Simulation summary

compound & space group & system & theory & total magnetic moment per atom [μ_B/atom] \\
\hline
cubic HfFe$_{5}$ & F$\bar{4}$3m & under uniaxial strain of +3.6% in the [110] direction & HSE06 & 2.0 \\